When InGa2Al3N6 (P3m1, trigonal) (under biaxial strain of -2.25% in the (0001) plane) is calculated with PBEsol, the calculated smallest direct gap is 0.999 eV.
We ran HSE06 on corundum-type Mg4Ta2O9 (P-3c1, trigonal) (under biaxial strain of +0.75% in the (0001) plane) and found that its calculated smallest direct gap is 5.885 eV, its energy relative to the unstrained cell is 1.250 meV/atom and its mean in-plane stress, positive in tension is 2.724 GPa.
We ran mBJ on pre-perovskite PbTiO3 (I4/m, tetragonal) and found that its calculated smallest direct gap is 2.872 eV.
When C20H8Cl4N2 (P21/c) (at 3 GPa) is calculated with HLE16, the calculated smallest direct gap is 0.532 eV.
When ordered Mg0.5Zn0.25Hg0.25S0.25Se0.75 (Pm, monoclinic) is calculated with HSEsol, the calculated smallest direct gap is 1.730 eV.
When CO2 (Cc, monoclinic) is calculated with GW (G0W0 from PBE), the calculated smallest direct gap is 10.62 eV.
When HgAl4As4Se (R3m, rhombohedral) (constrained to the HgGa4As4Se lattice) is calculated with r2SCAN, the calculated smallest direct gap is 1.500 eV.
When C3H6N8 (P-1, triclinic) (pressurized to 1 GPa) is calculated with HSE06+D3(BJ) (remark: doubtful: the cell isn't fully relaxed), the calculated smallest direct gap is 5.311 eV.